Computed values

[HSE06 hybrid DFT] Ni0.938Cr0.062O (space group Fm-3m, no. 225), substitutionally disordered alloy: calculated band gap = 1.5 eV
[GW (G0W0@r2SCAN)] stannite-type CuZn2InS4: calculated least direct gap = 2.10 eV, calculated band gap with spin-orbit coupling = 2.08 eV, calculated least direct gap with spin-orbit coupling = 2.08 eV
[r2SCAN meta-GGA] LiAuF6 (space group R-3, no. 148), Mössbauer hyperfine parameters of 197Au: quadrupole splitting (Au) = 0.01 mm/s, field gradient Vzz (Au) = 0.115 ×10²¹ V/m², field gradient's asymmetry (Au) = 0.00
[r2SCAN with HSE06 band edges] Mg3MoN4 (space group Pmn2_1, no. 31), Mo_i defect (remark: further charges may be stable): transition level above valence band (+4/+3) = 1.17 eV, transition level below conduction band (+4/+3) = 3.08 eV, transition level above valence band (+3/+2) = 1.63 eV, transition level below conduction band (+3/+2) = 2.62 eV
[r2SCAN+U] V2MoSiO6 (space group P1, no. 1): vibrational entropy (50 K) = 4 J/(mol K)
[r2SCAN+U shifted to the HSE06 gap] CaCrSiO5 (space group C2/c): refractive index at 589 nm = 5.52
[r2SCAN meta-GGA] Ti5CrMn4 (space group P4/mmm, no. 123): mean Bader charge (Ti) = 1.10 e, mean Bader charge (Cr) = -0.73 e, mean Bader charge (Mn) = -1.19 e
[r2SCAN meta-GGA] Ti2Pd3Pt3 (space group P6_3/mmc, no. 194): field gradient Vzz (Pt) = 9.15 ×10²¹ V/m², field gradient's asymmetry (Pt) = 0.22
[r2SCAN meta-GGA] Ca2AuIn (space group P4/mmm, no. 123): field gradient Vzz (Au) = -1.54 ×10²¹ V/m², field gradient's asymmetry (Au) = 0.00
[r2SCAN+rVV10] VOIBr2 (space group P-1, no. 2): formation energy = -1.2 eV per atom
[r2SCAN+rVV10] C13H9N4S3 (space group P-1): calculated band gap = 0.5 eV
[r2SCAN meta-GGA] Ba3Au2Si4 (space group C2/m, no. 12): field gradient Vzz (Au) = 38.6 ×10²¹ V/m², field gradient's asymmetry (Au) = 0.23, quadrupole coupling size (Au) = 511 MHz, highest NQR line (Au) = 258 MHz
[r2SCAN + spin-orbit coupling] ScCo2Al (space group P4/mmm, no. 123): orbital moments (spins along c, Co) = 0.037 μB, orbital moments (spins along a, Co) = 0.043 μB
[r2SCAN meta-GGA] Ta2VRu (space group Fm-3m, no. 225): spin wave stiffness = 1170 meV Å², exchange stiffness = 6.3 pJ/m
[r2SCAN meta-GGA] CoIrGaAl (space group P4mm, no. 99): field gradient Vzz (Ir) = -2.44 ×10²¹ V/m², field gradient's asymmetry (Ir) = 0.00
[r2SCAN+rVV10] OsOBrCl (space group Imm2, no. 44): field gradient Vzz (Os) = -36.3 ×10²¹ V/m², field gradient's asymmetry (Os) = 0.19, quadrupole coupling size (Os) = 755 MHz, highest NQR line (Os) = 380 MHz
[r2SCAN meta-GGA] Ti5Pt6Cu (space group Immm): field gradient's asymmetry (Cu) = 0.28
[r2SCAN + spin-orbit coupling] Ba9Ge4O (space group I4/m, no. 87), hole-type charge carriers (remark: The undoped crystal's own electrons and holes change the coefficient by 10 μV/K or more up to 10¹⁸ per cm³ at 300 K, up to 10²⁰ at 600 K and up to 10²⁰ at 900 K, and the second set's often at heavier doping and lower temperature too. Those values, of which some even have their sign reversed, hang on the gap, and on giving electrons and holes the same relaxation time. r2SCAN usually makes a gap too narrow. HSE06 gives these bands a gap of 0.39 eV): Seebeck coefficient at 600 K (doping 1e+19 per cm³) = 92 μV/K
[r2SCAN meta-GGA] Ca2Pt4ZnSi3 (space group P-4m2, no. 115): lowest plasmon = 15.00 eV
[r2SCAN meta-GGA] Sr2YbReO6 (space group Fm-3m): electrons per atom (filled shells, Yb 5d) = 1.3, band centre from the Fermi level (filled shells, Yb 5d) = -5.21 eV, electrons per atom (filled shells, Yb 4f) = 13.3, band centre from the Fermi level (filled shells, Yb 4f) = -1.27 eV, electrons per atom (filled shells, Re 5d) = 4.2, band centre from the Fermi level (filled shells, Re 5d) = -5.68 eV
[r2SCAN meta-GGA] PaRu2Au (space group P4/mmm, no. 123): field gradient Vzz (Au) = -9.82 ×10²¹ V/m², field gradient's asymmetry (Au) = 0.00
[r2SCAN meta-GGA] La2IrAgAu (space group P4/nmm, no. 129): field gradient Vzz (Ir) = 17.3 ×10²¹ V/m², field gradient's asymmetry (Ir) = 0.00, quadrupole coupling size (Ir) = 341 MHz, highest NQR line (Ir) = 170 MHz
[r2SCAN+rVV10] I41md NbP(001) on Pmn21 Ag3PSe4(010): interface dipole = -0.43 eV
[r2SCAN meta-GGA] PtAu2Sn4 (space group C2/m), 197Au Mössbauer spectrum: quadrupole splitting (Au) = -1.07 mm/s, field gradient Vzz (Au) = -10.1 ×10²¹ V/m², field gradient's asymmetry (Au) = 0.18
[HSE06 hybrid DFT] Sb2Se3 (space group C2/m, no. 12), V_Sb defect, Wyckoff position 4i (0.11, 0, 0.45): transition level above valence band (+1/-3) = 0.31 eV, transition level below conduction band (+1/-3) = 0.52 eV
[r2SCAN+U, with Tm³⁺ and U = 5 eV] olivine-type Tm2ZnS4, at the r2SCAN geometry: calculated band gap = 1.8 eV [experiment: band gap = 3.6 eV (olivine type)]
[G0W0@r2SCAN] pyrite-type RuS2, at the r2SCAN geometry: calculated least direct gap = 1.45 eV [experiment: smallest direct gap = 1.85 eV]
[HSE06 + spin-orbit coupling] ZnGeAsP (space group R3m), holes: Seebeck coefficient at 900 K (doping 1e+18 per cm³) = -56 μV/K, Seebeck coefficient at 900 K (doping 1e+19 per cm³) = -11 μV/K, Seebeck coefficient at 900 K (doping 1e+20 per cm³) = 178 μV/K, Seebeck coefficient at 900 K (doping 1e+21 per cm³) = 83 μV/K
[r2SCAN meta-GGA] La4PdAu (space group P4/mcc, no. 124): field gradient Vzz (La) = 10.9 ×10²¹ V/m², field gradient's asymmetry (La) = 0.93, quadrupole coupling size (La) = 54.2 MHz, highest NQR line (La) = 10.5 MHz
[r2SCAN with HSE06 band edges] Ba2AlNbO6 (space group Fm-3m, no. 225), La_Ba defect, Δμ at the growth limit of lowest defect ΔHf (remark: further charges may be stable): formation energy with Fermi level at valence band top (charge +1) = -3.27 eV
[r2SCAN with HSE06 band edges] W2O3(PO4)2 (space group Pnma, no. 62), Sb_W defect, 4c site (0.2, 0.25, 0.6), most favorable growth conditions for this defect: formation energy with Fermi level at valence band top (charge +1) = 0.86 eV, formation energy with Fermi level at valence band top (charge 0) = 2.20 eV, formation energy with Fermi level at valence band top (charge -1) = 4.92 eV
[r2SCAN+rVV10] Au(111) on Ta2C(0001) (anti-CdI2 structure): work of adhesion (at most twice the metal's surface energy) = 2.67 J/m²